First-principles data

crystal  case  theory  remark  O 1s binding energy shift in the initial-state approximation, relative to the O mean in the pristine film [eV]  O 1s BE shift (initial state only, same atom, defective minus pristine) [eV]
amorphous-phase InGaZnO₄  O atom (bonded to 1 In, 1 Ga and 2 Zn; 3.04 Å from the defect) at interstitial H (charge -1; as H on metal; nearest metals Zn at 1.6 Å, Zn at 1.7 Å, In at 3.2 Å, In at 3.2 Å and Ga at 3.3 Å)  DFT-r2SCAN  not checked against measurements; a learned potential made the glass; usually not the lowest form at this charge; without the cell's charged background, about 0.2 eV higher per unit of positive charge; with the core hole its sign may differ  -0.78  0.00